First-principles data

Zn4S2SeTe [P3m1] by PET-OMat-S (machine-learned potential) -> elastic constant C44 22.52 GPa